{"compound": "WSi2", "space_group": "No. 191", "method": "PET-OMat-S (machine-learned potential)", "min. optical phonon freq. at Γ (imag. as negative) [cm⁻¹]": -146.7}
{"compound": "CsCuBr3", "space_group": "No. 194", "method": "WC", "remark": "doubtful", "spin polarization around the Fermi energy [%]": -31.07}
{"compound": "TaW3S6Te2", "space_group": "No. 187", "system": "+3% equibiaxial strain in (0001)", "method": "PBE+D3(BJ)", "out-of-plane strain ε⊥ for the (0001) orientation [%]": -0.925}
{"compound": "Pb4GeSn3", "space_group": "No. 3", "method": "r2SCAN", "V/N [Å³/atom]": 36.8}
{"compound": "cubic perovskite SrCoO3", "space_group": "No. 221", "system": "-1.6% equibiaxial strain in (001)", "method": "SCAN", "average DOS within approximately ±0.2 eV of the Fermi level [states/eV per atom]": 0.624, "spin polarization around the Fermi energy [%]": -69.91, "highest spin moment of any atom [μ_B]": 2.159, "experiment": "SrCoO3 (cubic perovskite, Pm-3m): ordered moment = 2.5 μB (single crystal, for Co, high-pressure synthesis)"}
{"compound": "TiRu6Ge3Si3", "space_group": "P3m1", "method": "PBE", "enthalpy of formation [eV/atom]": -0.24}
{"compound": "La2AlLuO6", "space_group": "No. 6", "method": "r2SCANh", "calculated minimum direct energy gap [eV]": 4.766}
{"compound": "Cs2SnGeI6", "space_group": "No. 83", "method": "WC", "enthalpy of formation [eV/atom]": -1.23}
{"compound": "Sn4SeTe7", "space_group": "No. 156", "method": "rev-vdW-DF2", "V/N [Å³/atom]": 30.9}
{"compound": "YSc6InN8", "space_group": "No. 12", "method": "LDA", "remark": "doubtful: the gap is so narrow that the bands may be inverted", "CBM effective mass [mₑ]": 0.23}
{"compound": "inverse Heusler Mn2CoAl", "space_group": "No. 216", "system": "with the lattice vectors of Mn2CoSi", "method": "LDA", "remark": "doubtful", "highest spin moment of any atom [μ_B]": 2.123}
{"compound": "SbB7P8", "space_group": "No. 44", "method": "PBE+D3(BJ)", "average DOS within approximately ±0.4 eV of the Fermi level [states/eV per atom]": 0.222}
{"compound": "SnGeO4", "space_group": "No. 31", "system": "strained +3.38% in shear between [001] and [100]", "method": "GLLB-SC", "hole conductivity effective mass (directional harmonic mean) [mₑ]": 1.668}
{"compound": "La2MnFeO6", "space_group": "No. 225", "method": "r2SCAN", "remark": "doubtful: it includes the strain energy of another functional's geometry", "enthalpy of formation [eV/atom]": -2.89}
{"compound": "Ga2PSb", "space_group": "P-4m2", "method": "r2SCAN+rVV10", "enthalpy of formation [eV/atom]": -0.28}
{"compound": "Hf2Ti5IrSi8", "space_group": "No. 6", "system": "+3.6% equibiaxial strain in (010)", "method": "PBEsol", "average DOS within approximately ±0.4 eV of the Fermi level [states/eV per atom]": 0.520, "strain-induced change in total energy [meV/atom]": 28.95, "average in-plane stress (σxx + σyy)/2 (tensile > 0) [GPa]": 8.095}